monoclinic Ge3Si5Ta2Ti2 (C2)
functional: r2SCAN
density of states within about 0.4 eV of the Fermi level: 0.297 states/eV per atom